When gaseous SF5Br (name: bromopentafluorosulfur) is calculated with binary-encounter-Bethe (BEB) theory on G0W0 levels//ωB97X-D3(BJ) (remark: not checked against measurements), the total electron-impact ionization cross section at 100 eV is 11.8 Å², the total electron-impact ionization cross section at 200 eV is 10.4 Å², the total electron-impact ionization cross section at 500 eV is 6.73 Å² and the total electron-impact ionization cross section at 1000 eV is 4.24 Å².

We ran binary-encounter-Bethe (BEB) theory on G0W0 levels//ωB97X-D3(BJ) on gaseous GeCl(NH2)3 (name: triaminochlorogermane) (remark: not checked against measurements) and found that its total electron-impact ionization cross section at 100 eV is 14.5 Å², its total electron-impact ionization cross section at 200 eV is 11.4 Å², its total electron-impact ionization cross section at 500 eV is 6.65 Å² and its total electron-impact ionization cross section at 1000 eV is 4.01 Å².

We ran binary-encounter-Bethe (BEB) theory on G0W0 levels//ωB97X-D3(BJ) on gaseous TiMeCl3 (name: trichloro(methyl)titanium) (remark: not checked against measurements) and found that its total electron-impact ionization cross section at 100 eV is 16.1 Å², its total electron-impact ionization cross section at 200 eV is 12.6 Å², its total electron-impact ionization cross section at 500 eV is 7.32 Å² and its total electron-impact ionization cross section at 1000 eV is 4.42 Å².